{"formula": "amorphous gallium zinc oxide with an atomic Ga:Zn ratio of 1:5", "case": "O atom (bonded to 4 Zn; 3.75 Å from the defect) at interstitial H (charge -1; as H on metal; nearest metals Zn at 1.8 Å, Zn at 1.8 Å, Zn at 2.6 Å, Zn at 2.8 Å and Zn at 2.8 Å)", "xc": "r²SCAN", "remark": "not checked against measurements; a learned potential made the glass; usually not the lowest form at this charge; without the cell's charged background, about 0.2 eV higher per unit of positive charge; with the core hole its sign may differ", "initial-state chemical shift of the O 1s binding energy from its mean in the defect-free film [eV]": -0.33, "O 1s BE shift (initial state only, same atom, defective minus pristine) [eV]": -0.06}
{"formula": "amorphous indium gallium oxide with an atomic In:Ga ratio of 1:2", "case": "O atom (neighbours Ga at 1.88 Å (which has 5 O), Ga at 1.92 Å (5 O), In at 2.06 Å (5 O)), defect-free, quenched sample 8", "xc": "r²SCAN", "remark": "not checked against measurements; a learned potential made the glass", "initial-state chemical shift of the O 1s binding energy from its mean in the defect-free film [eV]": -0.14}
{"formula": "one N guest atom on free-standing monolayer 1H-MoS2 in which one S of the top face is swapped for O", "xc": "transition-state theory on HSE06-D3(BJ) on r2SCAN+rVV10 geometries", "remark": "not checked against measurements; the atom probably desorbs more easily than it passes; rough, by a factor of ten or more; no tunnelling", "lg k (s⁻¹) for through-sheet crossing from the site reached on landing from above, 25 °C": -12.5, "lg k (s⁻¹) for through-sheet crossing from the site reached on landing from above, 400 °C": 1.3}
{"formula": "gaseous Ru(EtCp)(CO)", "case": "name: carbonyl(ethylcyclopentadienyl)ruthenium", "xc": "binary-encounter-Bethe (BEB) theory on G0W0 levels//ωB97X-D3(BJ)", "remark": "not checked against measurements", "peak value of the total electron ionisation cross-section Q_ion [Å²]": 28.6, "electron energy at the peak of the ionisation cross section [eV]": 73}
{"formula": "ligand-exchange reaction SiH2F2 + SiH4 → SiH3F + SiH3F in the gas phase", "xc": "PW6B95-D3(BJ)//ωB97X-D3(BJ)", "remark": "not checked against measurements", "enthalpy of reaction at 298 K [kJ/mol]": 27.1}
{"formula": "titanium monocarbide (TiC)", "sg": "Fm-3m", "case": "Cd_{C} defect, rich limits set by the pure elements or spontaneous vacancies, ignoring other compounds", "xc": "optB86b-vdW on r2SCAN geometries", "remark": "not checked against measurements", "solution energy of Cd under Ti-rich conditions, relative to bulk Cd [eV]": 4.65, "solution energy of Cd under C-rich conditions, relative to bulk Cd [eV]": 5.51}
{"formula": "gas-phase ion-pair formation e⁻ + MnCp(CO)(NH3) → Mn(CO)(NH3)⁺ + Cp⁻ + e⁻", "xc": "ωB97M-V//ωB97X-D3(BJ)", "remark": "not checked against measurements; a ground state's spin is unsure", "thermodynamic threshold (T = 0 K) [eV]": 6.87}
{"formula": "β-Si3N4(0001) with 6.0 NH2 and 6.0 NH per nm²", "case": "band of the rock of NH2 bonded to Si (one mode per cell) at the reacting site before the step N-HfCl3* + N2H4 → N-HfCl2(NHNH2)* + HCl (earlier: HfCl4 binds at N-H and loses Cl as HCl), 1.5 nm² cell", "xc": "rev-vdW-DF2", "remark": "not checked against measurements; less sure, as it couples to atoms that were held", "infrared intensity per cell for polarization perpendicular to the surface [km/mol]": 26}
{"formula": "Si(100)-(2×1), with one H on each dimer atom", "case": "etch step (*Si)2(*SiH)SiH + Br(g) → (*Si)2(*SiH)Si• + HBr(g) (Br• taking H), 1.18 nm² cell", "xc": "r2SCAN+rVV10", "remark": "not checked against measurements; without the halogen atom's spin-orbit coupling", "energy of reaction for infinitely separated reactants and products [eV]": -0.51}
{"formula": "aqueous cleavage of the Si-O bond of Si(OH)3-OC2H5 (a cluster model of deposited SiO2) by H3PO4", "case": "3 further explicit waters, etchant at 1 mol/L, associative path", "xc": "ωB97M-V/C-PCM//B3LYP-D4", "remark": "this method missed its lab check", "Gibbs energy of activation at 25 °C taken as the largest increase from the reactants or any preceding minimum [kJ/mol]": 62.0, "common logarithm of the transition-state theory (TST) rate per bond per second in 1 molar etchant at 25 °C": 1.9}
{"formula": "the reaction Ru(EtCp)(dmpd)* → Ru(EtCp)* + dmpd* on Ru(10-15) precovered with 5.9 CO per nm²", "case": "1.69 nm² cell, dmpd: 2,4-dimethylpentadienyl", "xc": "harmonic transition-state theory on r2SCAN+rVV10//rev-vdW-DF2", "remark": "the same calculation in rev-vdW-DF2 missed its lab check on clean surfaces' barriers; the barrier may be too high, as the path starts above the reactants' lowest state; any barrier to entering the layer is left out; only an estimate, as no saddle converged; may be too fast, as any rise to the separated fragments isn't counted", "log10 of the reactive sticking probability at 300 °C, assuming no blocking by the layer": 0.0}
{"formula": "second intermediate minimum along the reaction coordinate for Si–N scission by H3PO4 in the water-solvated silicon nitride model cluster Si(NHSiH3)(NH2)2-NH2", "case": "3 further explicit waters, etchant at 1 mol/L, associative path; at this point: adduct", "xc": "ωB97M-V/SMD//B3LYP-D4", "Wiberg bond order between the central Si and the leaving N": 0.75, "IAO charge on the leaving N [e]": -0.99, "Wiberg bond index of the newly formed Si–O bond": 0.42}
{"formula": "reaction WO2Cl2(g) + 2 H2(g) + 2/3 NH3(g) → W(s) + 1/3 N2(g) + 2 HCl(g) + 2 H2O(g)", "xc": "ωB97M-V with measured sublimation enthalpies", "remark": "this method missed its lab check", "reaction enthalpy at 298 K [eV]": 0.14}
{"formula": "zinc-blende CdTe", "sg": "F-43m", "case": "Cu on Cd's site, charge -1", "xc": "r²SCAN", "mean Bader charge on 4 Te atoms at 2.6 Å from the defect centre [e]": -0.55, "mean Bader charge on 11 Cd atoms at 4.5 Å from the defect centre [e]": 0.60}
{"formula": "diamond-cubic germanium", "sg": "Fd-3m", "case": "Co_{Ge} defect, neutral, 1 unpaired electron", "xc": "r2SCAN + T-matrix and Boltzmann transport", "remark": "this method missed its lab check; leaves out scattering by the defect's spin or reorientation", "lattice heat conductivity for 1 × 10¹⁷ defects per cubic centimetre at 300 K [W/mK]": 60.3, "lattice thermal conductivity (LTC) with 1 × 10^18 defects/cm^3 at T = 300 K [W/mK]": 59.3, "κph (T = 300 K, n_def = 1 × 10¹⁹ cm⁻³) [W/mK]": 53.1, "κL at 300 K with 1 × 10²⁰ defects/cm³ [W/mK]": 33.9, "phononic thermal conductivity at 300 K with 1 × 10²¹ defects per cubic centimetre [W/mK]": 13.5}
{"formula": "hexagonal boron nitride", "case": "Be_{B} defect, at the measured lattice, charge 0, spin 1/2, about C2v symmetry, nucleus: B with 3 N at 1.44 to 1.45 Å, 1.44 Å from the atom with the most spin, mean of 2 alike", "xc": "r2SCAN on HSE06 geometries", "remark": "in a test radical the isotropic part was over 25% off the all-electron value", "a_iso(¹¹B) [MHz]": -13.2, "b(¹¹B) (A∥ = a + 2b) [MHz]": 1.75}
{"formula": "α-gallium(III) nitride", "case": "(Mg_{Ga}–P_{N}) defect complex, charge 0, spin 1/2, about C3v symmetry, nucleus: N with 3 Ga at 1.91 to 1.93 Å and 1 Mg at 1.99 Å, 3.28 Å from the atom with the most spin, mean of 3 alike", "xc": "DD-PBE0 on HSE06 geometries", "¹⁴N isotropic hyperfine coupling constant [MHz]": 5.52, "¹⁴N anisotropic hyperfine constant b (A∥ = a + 2b) [MHz]": 3.40, "CQ(¹⁴N) [MHz]": -1.84, "atomic spin population (Voronoi partitioning) [electrons]": 0.064}
{"formula": "3C-silicon carbide", "case": "W_{Si} defect, net spin 0 μB at charge +2 and 1 μB at charge +1", "xc": "HISS", "remark": "from an extrapolated curve; such barriers missed their lab check, and real ones can be far lower", "classical electron capture barrier at charge +2 from the configuration coordinate diagram [eV]": 0.98}
{"formula": "amorphous gallium zinc oxide with an atomic Ga:Zn ratio of 5:1", "case": "Ga atom (bonded to 5 O at 1.89 to 2.01 Å), defect-free, quenched sample 6", "xc": "r²SCAN", "remark": "such values missed their lab check; a learned potential made the glass", "quadrupole interaction constant C_Q of the ⁷¹Ga nucleus [MHz]": 12.9, "asymmetry parameter of the nuclear quadrupole interaction": 0.70}
{"formula": "reactant complex of the gas-phase protolysis Ru(acac)2(CO)2 + HCOOH → Ru(HCOO)(acac)(CO)2 + Hacac", "case": "singlet; Hacac: acetylacetone (enol), acac: acetylacetonate", "xc": "ωB97M-V//ωB97X-D3(BJ)", "remark": "not checked against measurements", "enthalpy minus the summed enthalpies of the isolated reactants, all at 298 K [kJ/mol]": -49.7}
{"formula": "clean rutile SnO2(110)", "case": "Cl atom (bonded to Sn of the surface) of reacted SiMe3Cl (split into C3H9Si (on O) and Cl (on Sn)), coverage 0.78 per nm²", "xc": "PBEsol ΔSCF on r2SCAN+rVV10 geometries", "remark": "not checked against measurements; other products may be lower", "Cl 2p3/2 binding energy shift relative to Cl bonded to Si in gas-phase trimethylchlorosilane [eV]": -1.15}
{"formula": "aqueous Si-O scission with HF2⁻ as the etching species (Si(OH)2F-OSi(OH)3 cluster for SiO2)", "case": "2 further explicit waters, etchant at 1 mol/L, associative path", "xc": "r2SCAN-D4/SMD//B3LYP-D4", "remark": "this method missed its lab check", "Gibbs free energy of association of the separated reactants into the reactant complex at 25 °C [kJ/mol]": -23.2, "activation free energy from the separated reactants to the first transition state (Si–F bond formation) at 25 °C [kJ/mol]": 8.0, "free energy of the adduct intermediate relative to the isolated reactants at 25 °C [kJ/mol]": -6.8, "ΔG_TS2 (Si-O breaking + H transfer, T = 25 °C, relative to the free reactants) [kJ/mol]": 18.4, "relative Gibbs energy of the post-reaction complex (25 °C, separated reactants as zero) [kJ/mol]": -22.7}
{"formula": "hydroxylated monoclinic HfO2(001), with 7.6 bridging OH per nm²", "case": "band of the O-H stretch of hydrogen-bonded OH bonded to two Hf (3 modes per cell) at the reacting site before the step O-H* + MoO2Cl2 → O-MoO2Cl* + HCl, 1.1 nm² cell", "xc": "rev-vdW-DF2", "remark": "not checked against measurements", "infrared intensity per cell for polarization perpendicular to the surface [km/mol]": 9.4}
{"formula": "an α-In2Se3-type monolayer of Al2Se2Te (Se-Al-Se-Al-Te from the bottom)", "case": "relaxed from a polar start, fourfold metal below and sixfold above", "xc": "r2SCAN+rVV10", "remark": "not checked against measurements", "thickness from atomic positions (z_max − z_min) [angstrom]": 6.34, "middle-anion height above the mean metal plane [angstrom]": 0.383, "vertical 2D polarization (up is positive) [pC/m]": -13.98, "electrostatic potential difference (top vacuum minus bottom vacuum) [V]": -1.579}
{"formula": "alpha-calcium fluoride", "case": "F_{i} defect, net spin 0 μB at charge +1 and 1 μB at charge 0", "xc": "r²SCAN", "remark": "the spin is unsure; may be a broken-symmetry spin state; one charge would lose its carrier to a band; such values missed their lab check", "E(q = +1, Req of q = 0) − E(q = +1, Req of q = +1) [eV]": 0.67, "E(q = 0, Req of q = +1) − E(q = 0, Req of q = 0) [eV]": 2.35}
{"formula": "the gas-phase ligand exchange WBr5 + SiH2Cl2 → WBr4Cl + SiH2BrCl", "xc": "PBE0-D3(BJ)//ωB97X-D3(BJ)", "remark": "not checked against measurements; strong spin-orbit coupling is left out", "enthalpy of reaction at 298 K [kJ/mol]": 5.3}
{"formula": "gaseous SrH2", "case": "name: strontium dihydride", "xc": "binary-encounter-Bethe (BEB) theory on G0W0 levels//ωB97X-D3(BJ)", "remark": "not checked against measurements", "total electron impact ionisation cross-section at 8 eV [Å²]": 0.158, "total electron impact ionisation cross-section at 10 eV [Å²]": 1.59, "total electron impact ionisation cross-section at 12 eV [Å²]": 3.02, "total electron impact ionisation cross-section at 15 eV [Å²]": 4.60, "total electron impact ionisation cross-section at 20 eV [Å²]": 6.13, "total electron impact ionisation cross-section at 30 eV [Å²]": 7.19}
{"formula": "[Zr(HPO4)2(OH)(H2O)2]− in water", "case": "pentagonal bipyramidal, singlet, ligand bound by 4 phosphoryl O, protonated at phosphoryl O ×2; ligand, in any protonation state: phosphate", "xc": "B3LYP-D4/C-PCM with 12 explicit outer waters", "average Zr–O bond distance for coordinated phosphoryl groups [angstrom]": 2.204, "average Zr–O(hydroxide) bond length [angstrom]": 1.996, "average Zr–Ow bond distance [angstrom]": 2.248, "count of donated hydrogen bonds to outer-sphere water": 7, "number of H-bonds accepted by the solute from the outer waters": 10}
{"formula": "bilayer of WSiGeN4 (N-Si-N-W-N-Ge-N from the bottom) on WSiGeN4 (N-Ge-N-W-N-Si-N from the bottom) sliding from AbBcBbA BcCaCcB to AbBcBbA CaAbAaC stacking", "case": "sites lettered from the bottom, anions in capitals", "xc": "optB86b-vdW", "remark": "not checked against measurements; this method probably binds layers somewhat too strongly", "interlayer binding energy Eb [meV/Å^2]": 27.49, "barrier height along the sliding path [meV per unit cell]": 13.60, "barrier height per unit area along the sliding path [meV/Å^2]": 1.796}
{"formula": "amorphous gallium zinc oxide with an atomic Ga:Zn ratio of 1:1", "case": "O atom (bonded to 2 Ga and 2 Zn; to 2 Ga and 1 Zn without the defect; 3.73 Å from the defect) at an O vacancy (charge +2; the missing O was bonded to 1 Ga and 3 Zn; nearest metals Ga at 2.1 Å, Zn at 2.7 Å, Zn at 2.8 Å, Zn at 2.9 Å and Ga at 3.2 Å)", "xc": "r²SCAN", "remark": "not checked against measurements; a learned potential made the glass; includes a lasting rearrangement of the glass; without the cell's charged background, about 0.2 eV higher per unit of positive charge; with the core hole its sign may differ", "initial-state chemical shift of the O 1s binding energy from its mean in the defect-free film [eV]": 0.80, "O 1s BE shift (initial state only, same atom, defective minus pristine) [eV]": 0.37}
{"formula": "amorphous Si2N2O surface bearing 1.7 NH2 groups, 3.4 OH groups and 3.4 NH groups per square nanometer", "case": "etch step (*NH)(*O)SiF2 + HF(g) → (*NH)SiF3 + *OH (HF breaking the Si-O back bond; once the site has reacted with 1 HF), at the Si that starts bonded to F at 1.58, F at 1.60, O at 1.62 and N at 1.68 Å, whose 1.62 Å bond breaks, 1.18 nm² cell", "xc": "r2SCAN+rVV10", "remark": "its edge-sharing tetrahedra may be unusually reactive; one patch of a glass that a learned potential made; one site of one small amorphous model; the surface is metastable, as it has a lower form", "change Δp in the outward component of the cell's electric dipole moment from the starting surface to the final state with products adsorbed [e Å]": -0.57}
{"formula": "the reaction SiCl4* → SiCl3* + Cl* on Si-terminated C54-TiSi2(111) precovered with 3.7 CH3CH(CH3)O per nm²", "case": "1.36 nm² cell", "xc": "r2SCAN+rVV10//rev-vdW-DF2", "remark": "the same calculation in rev-vdW-DF2 missed its lab check on clean surfaces' barriers; the surface itself rearranges; the barrier may be too low, as DFT didn't follow the whole path", "activation energy from the adsorbed reactant [eV]": 1.18, "transition-state energy relative to the gas-phase reactant [eV]": 0.70}